At the DFT-r2SCAN level, SrAg2Pd [Cmcm] shows an electronic density of states near the Fermi level (within about 0.2 eV) of 0.308 states/eV per atom.
According to DFT-r2SCAN, Ti3TaCo4 [R-3m] (remark: doubtful: the cells may be in different spin or electronic states, so their differences needn't come from the stated change) has an electronic density of states near the Fermi level (within about 0.2 eV) of 0.894 states/eV per atom.
At the DFT-r2SCAN level, InZrCu4 [F-43m] shows an electronic density of states near the Fermi level (within about 0.2 eV) of 0.583 states/eV per atom.
At the HSE12s+SOC level, YAgPb [P6_3/mmc] shows an electronic density of states near the Fermi level (within about 0.2 eV) of 0.294 states/eV per atom.
At the PBEsol+SOC level, Ba2RuCoO6 [Fm-3m] shows an electronic density of states near the Fermi level (within about 0.2 eV) of 0.874 states/eV per atom, a maximum site-projected spin moment of 2.690 μB and a maximum absolute m_orb over all atomic sites of 0.133 μB.
At the r2SCAN+D4 level, Ag9Cu [P4/m] shows an electronic density of states near the Fermi level (within about 0.2 eV) of 0.261 states/eV per atom.
At the DFT (LDA) level, Pt2NbS6 [C2/m] shows an electronic density of states near the Fermi level (within about 0.2 eV) of 0.597 states/eV per atom.
At the DFT-r2SCAN level, Hg2SnS2Te [I4/mmm] (at 1.5 GPa) shows an electronic density of states near the Fermi level (within about 0.2 eV) of 0.257 states/eV per atom.
According to MVS, Fe5Si [P-62m] (lattice fixed to that of Ni5Si) has an electronic density of states near the Fermi level (within about 0.2 eV) of 0.851 states/eV per atom, a spin polarization P close to the Fermi level of -64.93 % and a maximum site-projected spin moment of 2.546 μB.
According to r2SCAN+D3(BJ), InCuBi2O2S2 [P-4m2] (lattice fixed to that of LiCuBi2O2S2) has an electronic density of states near the Fermi level (within about 0.2 eV) of 0.314 states/eV per atom.
According to DFT-HSE06, TaPdNi2 [P4/mmm] (on the lattice of TaFeNi2) has an electronic density of states near the Fermi level (within about 0.2 eV) of 0.585 states/eV per atom, a spin polarization P close to the Fermi level of 70.96 % and a maximum site-projected spin moment of 0.299 μB.
According to SCAN+rVV10, ordered PuSe0.25S0.75 [Pm-3m] (+0.8% isotropic strain within the (001) plane) has an electronic density of states near the Fermi level (within about 0.2 eV) of 3.309 states/eV per atom, a spin polarization P close to the Fermi level of 93.89 % and a maximum site-projected spin moment of 5.546 μB.
According to DFT-HSE06, bismuth phosphide [R-3m] (0.5 GPa) has an electronic density of states near the Fermi level (within about 0.2 eV) of 0.047 states/eV per atom.
According to mBEEF, Co3CuAl4 [P2/m] (uniaxial ε_[001] = +3.6%, ε_⊥ = 0) has an electronic density of states near the Fermi level (within about 0.2 eV) of 0.471 states/eV per atom, an E_strain of 13.56 meV per atom and a uniaxial stress σ (positive in tension) of 10.11 GPa.
At the DFT-r2SCAN level, MoPtPdCu [F-43m] shows an electronic density of states near the Fermi level (within about 0.2 eV) of 1.054 states/eV per atom and an average Fermi velocity of 2.389 10⁵ m/s.
According to DFT-PBEsol, MnCo7 [Fm-3m] (3 GPa) has an electronic density of states near the Fermi level (within about 0.2 eV) of 1.450 states/eV per atom, a spin polarization P close to the Fermi level of -16.03 % and a maximum site-projected spin moment of 1.781 μB.